DFT results

At the MS1 level, NbMgCaN$_3$ (C2) (remark: doubtful: the cell and its end members may not have kept one structure) shows an energy of mixing from Ca2NbN3 and Mg2NbN3 in the C2/c structure of 79.03 meV/atom.